1. sphalerite-type CdTe, B_i: DD-RSH-CAM minimum B–Te interatomic distance in charge state +3 2.18 Å, minimum B–Cd interatomic distance in charge state +1 2.15 Å, minimum B–Te interatomic distance in charge state -1 2.14 Å